First-principles data

We ran r2SCAN on interstitial B at the Σ9 (221)[1-10] symmetric tilt grain boundary in fluorite CoSi2 (boundary loaded with 0.79 solute atoms per nm²) (remark: not checked against measurements; the solute's site lies off the boundary plane) and found that its energy of segregation from the same kind of site in bulk CoSi2 to the most stable site (negative if bound) is -0.01 eV.